[r²SCAN-D4/SMD//B3LYP-D4 with no outer waters] the aqueous equilibrium [Hf(OH)2(H2O)6]²⁺ + NH2OH ⇌ [Hf(NH2O)(OH)(H2O)5]²⁺ + 2 H2O, ligand, in any protonation state: hydroxylamine (remark: not checked against measurements, and ωB97M-V/SMD's mean absolute error on binding constants is 8.1 log units): log10 equilibrium constant (25 °C) = 7.0
[LAK on r²SCAN geometries] amorphous indium-zinc oxide (1:1 In:Zn), In atom (neighbours O at 2.06, 2.15, 2.18, 2.23 and 2.26 Å; nearest metal Zn at 3.03 Å; 2.23 Å from the defect) at an O vacancy (charge +1; the missing O was bonded to 2 In and 1 Zn; nearest metals In at 2.0 Å, Zn at 2.1 Å, In at 2.2 Å, In at 3.1 Å and In at 3.3 Å) (remark: not checked against measurements; a learned potential made the glass; it may ionize in a larger cell; the isotropic part lacks core polarization; this form is never the stable one in HSE06): isotropic hyperfine constant A_iso of ¹¹⁵In = 134 MHz, ¹¹⁵In hyperfine coupling tensor principal component (smallest in magnitude) = 123 MHz, principal value of A(¹¹⁵In) with the second-largest magnitude = 125 MHz, principal value of A(¹¹⁵In) with the largest magnitude = 154 MHz
[PBEsol on HSE06 geometries] zinc blende gallium arsenide, point defect P_{Ga}, charge +1, spin 1/2, about C3v symmetry, nucleus: As with 4 Ga at 2.45 Å, 7.99 Å from the atom with the most spin, mean of 6 alike (remark: rough, as it's sensitive to the k-mesh): ⁷⁵As nuclear quadrupole coupling constant = 7.36 MHz
[ωB97X-D3(BJ)] gaseous Ru(CO)4(NCMe), name: (acetonitrile)tetracarbonylruthenium: largest carbon–ruthenium–nitrogen bond angle = 180 °